Calculated properties

With DFT-r2SCAN, we obtain for CaCoZnGa2 (P4/mmm, no. 123) a volume of 18.8 Å³/atom.